Simulation summary

HSE06 on r2SCAN geometries predicts that a Zn atom (bonded to 4 O at 1.94 to 2.21 Å) in amorphous mixed oxide of indium, gallium and zinc in the atomic proportions 5:1:3 (defect-free, quenched sample 6) (remark: such values missed their lab check; a learned potential made the glass; the sign means little, as η is near 1) has a ⁶⁷Zn C_Q of 26.9 MHz.
rev-vdW-DF2 gives the reaction 4 Al(CH3CH(CH2)CH3)3(g) + TiCpCl3(g) → TiAl(s) + 3 AlCl(g) + 12 CH3C(CH2)CH3(g) + 5/3 CH3CCH(g) + 31/6 H2(g) (remark: this method missed its lab check, putting depositions too far uphill) a ΔE<sub>el</sub> for the reaction of 15.56 eV, a free energy of reaction, ΔG<sub>r</sub>, at 200 °C and a partial pressure of 1 bar for each gas of 1.47 eV, a free energy of reaction, ΔG<sub>r</sub>, at 300 °C and a partial pressure of 1 bar for each gas of -1.07 eV and a free energy of reaction, ΔG<sub>r</sub>, at 400 °C and a partial pressure of 1 bar for each gas of -3.62 eV.
G0W0@ωB97X-D3(BJ)//ωB97X-D3(BJ) predicts that gaseous Ge(SH)4 (name: tetrakis(sulfanyl)germane) has a negative of the energy of occupied level 1 relative to vacuum, counted from the highest, degenerate levels grouped of 9.7 eV, a negative of the energy of occupied level 2 relative to vacuum, counted from the highest, degenerate levels grouped of 10.1 eV, a negative of the energy of occupied level 3 relative to vacuum, counted from the highest, degenerate levels grouped of 10.5 eV, a negative of the energy of occupied level 4 relative to vacuum, counted from the highest, degenerate levels grouped of 11.4 eV, a negative of the energy of occupied level 5 relative to vacuum, counted from the highest, degenerate levels grouped of 12.4 eV and a negative of the energy of occupied level 6 relative to vacuum, counted from the highest, degenerate levels grouped of 13.9 eV.
LDA gives Pca2₁ ZrO<sub>2</sub> ((101) film at +3% biaxial strain, uniform polarization reversal through the tetragonal structure) (remark: the same calculation in r2SCAN+rVV10 missed its lab check; the tetragonal structure is distorted; real films switch at far lower fields) a theoretical intrinsic coercivity from the steepest slope of the polarization-reversal path, forward of 8.5 MV/cm and an intrinsic E<sub>c</sub> from the steepest slope of the path (backward) of 7.7 MV/cm.
DD-RSH-CAM predicts that vanadium (V, which isn't a vacancy) on Y's site in YAG (Y3Al5O12) (Ia-3d) (remark: this method missed its lab check) has a most positive stable charge state of 2 e.
r2SCAN with a full core hole gives an O atom (neighbours Zn at 2.04 Å (which has 4 O), In at 2.11 Å (6 O), In at 2.30 Å (6 O), In at 2.36 Å (6 O)) in amorphous mixed oxide of indium, gallium and zinc in the atomic proportions 5:1:6 (defect-free, quenched sample 7, 1 eV broadening, energy scale calibrated to ZnO's measured peak) (remark: such values missed their lab check; a learned potential made the glass) a photon energy at which the O K-edge absorption cross section first reaches 0.25 Mb of 531.32 eV, a centre of gravity of the oxygen K-edge X-ray absorption spectrum over 528–548 eV of 538.15 eV, a X-ray absorption peak energy E<sub>p</sub> (O K edge, 1st of 2 peaks) of 533.2 eV and an energy position of oxygen K-edge XANES peak 2 of 2 of 537.2 eV.
r2SCAN+rVV10 predicts that the initially bare Cu<sub>2</sub>O(111) surface at HCl coverage of 4.8 nm⁻² (1.24 nm² cell) (remark: a rebuilt layer, which a real surface needn't reach) has a mean net Bader charge before modification, lifted surface O atoms bonded to 2 added H atoms of -1.08 e and an average Bader atomic charge after the modification, for lifted surface O bonded to 2 of the added H of -1.19 e.
PBE0-D3(BJ)//ωB97X-D3(BJ) gives the protolytic elimination of C<sub>2</sub>H<sub>6</sub> from GaH(C<sub>2</sub>H<sub>5</sub>)<sub>2</sub> + H<sub>2</sub> to form GaH<sub>2</sub>(C<sub>2</sub>H<sub>5</sub>) in the gas phase an enthalpy change of the reaction at 298 K of -31.5 kJ/mol.
PBEsol ΔSCF on r2SCAN geometries gives a vacancy of Hf next to interstitial Li in monoclinic HfO2 (P21/c) (charge -1, atom: Li with 5 O at 1.94 to 2.30 Å, part of the defect) (remark: such values missed their lab check, which had only other elements) a Li 1s core-level binding energy shift relative to substitutional Li on the Hf site in charge state -3 of 0.48 eV.
LDA on r2SCAN+rVV10 geometries gives a short-circuited Ru(0001)/Hf<sub>0.5</sub>Zr<sub>0.5</sub>O<sub>2</sub>(111)/Ru(0001) capacitor with a polar Pca2_1 film (6 cation planes thick, ordered alloy, hcp Ru strained to fit the film, abrupt single-domain model, polarization counted from cubic fluorite, with Mo in place of the metal of the electrode's first plane at its top interface, polarized toward the top interface) (remark: not checked against measurements) an n-type barrier-height shift at the top interface compared with the unmodified one of -0.64 eV.
HSE06-D3(BJ)//r2SCAN+rVV10 predicts that the reaction NH3(g) + CH3* → NH2* + CH4(g) (exchange with a surface group; the molecule's H atom bonds to the surface group's C atom, and the rest of the molecule stays on the surface) at a surface Ga atom on otherwise H-terminated GaN(0001) under −3.0% in-plane strain (H on three top atoms in four, a neighbouring Ga bears H, 0.99 nm² cell) (remark: not checked against measurements; includes a rearrangement after desorption) has an E<sub>des</sub> of the gaseous product of -0.22 eV.
r2SCAN+rVV10 predicts that a restructured amorphous SiO<sub>2</sub> surface bearing free OH groups following uptake of 5.5 HF per nm² (1.45 nm² cell) (remark: a rebuilt layer, which a real surface needn't reach; one patch of a glass that a learned potential made) has a broken back-bond count per simulation cell of 10.
r2SCAN predicts that an O atom (bonded to 2 In and 1 Ga; 3.58 Å from the defect) at an O vacancy (charge +2; the missing O was bonded to 2 In and 1 Ga; nearest metals Ga at 2.1 Å, In at 2.3 Å, In at 2.4 Å, In at 3.4 Å and In at 3.6 Å) in amorphous In-Ga-O with In:Ga = 2:1 (remark: such values missed their lab check; a learned potential made the glass) has a C_Q(¹⁷O) of 4.98 MHz and an EFG asymmetry parameter η of 0.35.
transition-state theory on rev-vdW-DF2//r2SCAN+rVV10 gives the reaction N-H* + BF3 → N-BF2* + HF (first ligand exchange) on β-Si<sub>3</sub>N<sub>4</sub>(0001) surface with 6.0 NH<sub>2</sub>/nm² and 6.0 NH/nm² (1.50 nm² cell) (remark: r2SCAN+rVV10 missed its lab check on barriers; a lower path may exist) a base-10 logarithm of the forward reaction rate (s⁻¹ per vacant site) for the gaseous reactant at 1 Torr and 300 °C of -1.1, a base-10 logarithm of the forward reaction rate (s⁻¹ per vacant site) for the gaseous reactant at 1 Torr and 400 °C of -0.8, a base-10 logarithm of the forward reaction rate constant (s⁻¹) from the adsorbed complex at 100 °C of -7.6, a base-10 logarithm of the forward reaction rate constant (s⁻¹) from the adsorbed complex at 200 °C of -3.3, a base-10 logarithm of the forward reaction rate constant (s⁻¹) from the adsorbed complex at 300 °C of -0.5 and a base-10 logarithm of the forward reaction rate constant (s⁻¹) from the adsorbed complex at 400 °C of 1.4.
HSE06 on r2SCAN+rVV10 geometries gives polar orthorhombic (Pca21) ZrO2 with Lu on 6.25% of the cation sites and compensating vacancies on 1.56% of the O sites ((001) film at +2% biaxial strain, one quasi-random Zr30Lu2O63 cell, lowest unconstrained path found for polarization reversal in 32 formula units) (remark: not checked against measurements; the path passes a structure below both polar states) a polarization switching barrier of 2.6 meV per formula unit.
r2SCAN+rVV10//rev-vdW-DF2 gives the decomposition of surface-bound MoI<sub>4</sub> to surface-bound MoI<sub>3</sub> and I on Mo(110) with 3.6 coadsorbed C<sub>2</sub>H<sub>5</sub> per nm² (1.12 nm² cell) (remark: the same calculation in rev-vdW-DF2 missed its lab check on clean surfaces' barriers; an adsorbed state may be short-lived; it may split as it lands; the barrier may be too high, as the path starts above the reactants' lowest state; the saddle has no imaginary mode on a rigid slab; the layer rearranges into a higher form than its reference, and a lower one may exist) an intrinsic activation energy of the surface step, from the adsorbed reactant of 0.41 eV.